DFT-r2SCAN gives monoclinic Ce₂MgZr₅N₁₀ [Cm] a density of 6.47 g/cm^3, an energy above the convex hull of competing phases of 10 meV/atom and a cohesive energy of the solid of 6.49 eV atom⁻¹.
r²SCAN+U gives tetragonal CuNiVO₄ [P4₁22] a density of 5.51 g/cm^3, an energy above the convex hull of competing phases of 65 meV/atom and a N(E_F) of 0.04 per eV per atom.
DFT-r2SCAN gives monoclinic SnMoO₂ [C2/m] a density of 6.99 g/cm^3.
DFT-r2SCAN predicts that trigonal Li₈Zr₄AsN₇ [P3m1] has a density of 4.35 g/cm^3 and a cohesive energy of the solid of 4.75 eV atom⁻¹.
DFT-r2SCAN gives tetragonal PbZn₆In₈Se₂₀ [I4̄] a density of 5.39 g/cm^3, an energy above the convex hull of competing phases of 38 meV/atom and a cohesive energy of the solid of 3.03 eV atom⁻¹.
DFT-r2SCAN predicts that tetragonal LuCo₄B₄ [P4₂/n] has a density of 8.53 g/cm^3, an energy above the convex hull of competing phases of -9 meV/atom and a N(E_F) of 0.25 per eV per atom.
DFT-r2SCAN predicts that AcRu2P2 [I4/mmm] has a density of 8.68 g/cm^3, an energy above the convex hull of competing phases of -130 meV/atom, a cohesive energy of the solid of 5.70 eV atom⁻¹ and a N(E_F) of 0.57 per eV per atom.
DFT-HSE06 gives La11AgNb4O28 [P1] a density of 6.25 g/cm^3.
DFT-PBEsol gives rhombohedral RbTiTe₂ [R3̄m] a density of 5.36 g/cm^3, an energy above the convex hull of competing phases of 72 meV/atom and a N(E_F) of 0.27 per eV per atom.
DFT-r2SCAN predicts that orthorhombic Ru₇IrB₁₆ [Pmm2] has a density of 8.23 g/cm^3, an energy above the convex hull of competing phases of 11 meV/atom, a cohesive energy of the solid of 6.54 eV atom⁻¹ and a N(E_F) of 0.24 per eV per atom.
r²SCAN+rVV10 predicts that tetragonal YBi₂Cu₂O₄ [I4/mmm] has a density of 7.93 g/cm^3, an energy above the convex hull of competing phases of 295 meV/atom, a cohesive energy of the solid of 4.67 eV atom⁻¹ and a N(E_F) of 0.11 per eV per atom.
DFT-r2SCAN gives triclinic Y₂₃AgAl₈O₄₈ [P1] a density of 4.99 g/cm^3.
DFT-r2SCAN gives triclinic Ti₈Ru₁₃Ge₇ [P1̄] a density of 9.41 g/cm^3, an energy above the convex hull of competing phases of 48 meV/atom, a cohesive energy of the solid of 5.95 eV atom⁻¹ and a N(E_F) of 0.22 per eV per atom.
r²SCANh gives trigonal CuZn₁₀GaS₁₂ [P31m] a density of 4.15 g/cm^3.
DFT-r2SCAN gives LiCuZnTe2 [Cm] a density of 5.66 g/cm^3, an energy above the convex hull of competing phases of 89 meV/atom and a cohesive energy of the solid of 2.82 eV atom⁻¹.
r²SCAN+U predicts that Ca6CoFe(SeO3)8 [I-4] has a density of 3.50 g/cm^3 and an energy above the convex hull of competing phases of 10 meV/atom.
DFT-PBEsol predicts that hexagonal Mo₂GaN [P6₃/mmc] has a density of 9.16 g/cm^3, an energy above the convex hull of competing phases of 142 meV/atom and a N(E_F) of 0.80 per eV per atom.
r²SCAN+U gives TiV9O25 [P1] a density of 3.30 g/cm^3 and an energy above the convex hull of competing phases of 31 meV/atom.
r²SCAN+U gives orthorhombic perovskite SmNiO₃ a density of 7.80 g/cm^3 and an energy above the convex hull of competing phases of -33 meV/atom.
DFT-r2SCAN predicts that MoSn2 [P6222] has a density of 8.86 g/cm^3, an energy above the convex hull of competing phases of 61 meV/atom, a cohesive energy of the solid of 3.99 eV atom⁻¹ and a N(E_F) of 0.40 per eV per atom.
DFT-r2SCAN gives Al3O4(OH) [C2] (no spin) a density of 3.75 g/cm^3 and a cohesive energy of the solid of 5.94 eV atom⁻¹.
DFT-r2SCAN predicts that BaRhPdInSn [P4/nmm] has a density of 7.99 g/cm^3, an energy above the convex hull of competing phases of 69 meV/atom, a cohesive energy of the solid of 4.07 eV atom⁻¹ and a N(E_F) of 0.62 per eV per atom.
r²SCAN+rVV10 predicts that rhombohedral LiPaO₃ [R3̄] has a density of 6.98 g/cm^3, an energy above the convex hull of competing phases of 232 meV/atom and a cohesive energy of the solid of 6.63 eV atom⁻¹.
r²SCAN+rVV10 gives triclinic BeHf₄Zr₂Cl₁₂ [P1̄] a density of 4.77 g/cm^3, an energy above the convex hull of competing phases of 13 meV/atom and a cohesive energy of the solid of 4.94 eV atom⁻¹.